First-principles data

Si4CGe3 in I-42m, (100) surface, 7.9 Å film / HSE06 hybrid DFT (remark: doubtful: it includes the strain energy of another functional's geometry) / E_surf 1.51 J/m2
PtAu3 in Pmm2, Ni substituting for Au (site 1 of 3), 1 in 24 / DFT (PBEsol) / density of states within about 0.4 eV of the Fermi energy 0.569 states/eV per atom
Ta-Ti-Fe compound TaTi5Fe2 in P-4m2 / HISS (remark: doubtful: it relaxed to a cell whose proportions differ from the given one's by over 8%) / computed electronic band gap 0.00 eV
Cu-In compound Cu7In6 in R-3m, (10-11)-oriented surface, 8.9 Å film / HSE06 hybrid DFT / density of states within about 0.2 eV of the Fermi energy 0.243 states/eV per atom
potassium zirconium telluride (KZrTe2), (11-20) surface slab, about 8 Å thick (on the ordered crystal's own axes), with Rb for the outermost K / HSE06 hybrid DFT / computed electronic band gap 0.00 eV
(1 0 0)-oriented TlSe-type InGaTe2 surface, 8.3 Å film / DFT-LDA / electron affinity (EA) 4.95 eV
niobium ruthenium boride (Nb2Ru6B) in Fm-3m, (1 1 1)-oriented surface, 4.5 Å film / HSE06 hybrid DFT / computed electronic band gap 0.00 eV
Po1 Ti1 in P63/mmc, substitutional Hf on the Ti site, 12.5% Hf / DFT-LDA / density of states within about 0.4 eV of the Fermi energy 0.836 states/eV per atom
Al2 As1 Ga2 P3 in Pm, neutral Ga self-interstitial, 32-atom cell / r2SCAN meta-GGA / maximum atomic displacement in the host lattice 0.238 angstrom
Al2 Cu1 Ga1 Hf3 Rh2 in Cm / DFT (PBEsol) / density of states within about 0.4 eV of the Fermi energy 0.377 states/eV per atom
Sc-Ir-Zn compound Sc4IrZn3 in P4/mmm, neutral Zn-site vacancy (site 1 of 3), 32-atom cell / r2SCAN meta-GGA / density of states within about 0.4 eV of the Fermi energy 0.600 states/eV per atom
Sc4RhNi2 in R-3m, (0001) surface, 7.2 Å film / HSE06 hybrid DFT / computed electronic band gap 0.00 eV
yttrium gallium oxide (YGaO3) in R-3c / DFT (PBEsol) / ε∞ (isotropic average) 4.638 / long-wavelength index of refraction (isotropic average) 2.154 / linear birefringence (e-ray index minus o-ray index) -0.081
Y-Zn compound YZn3 in Pnma, (0 0 1)-oriented surface, 5.0 Å film / DFT (PBEsol) / E_vac − EF 3.31 eV
strontium palladium zinc germanide (SrPdZnGe2) in I-4m2 / HSE06 hybrid DFT / computed electronic band gap 0.00 eV
calcium magnesium nitride (Ca3MgN) in Pm-3m, substitutional O on the N site, 1 in 7 / HSE06 hybrid DFT / density of states within about 0.4 eV of the Fermi energy 0.477 states/eV per atom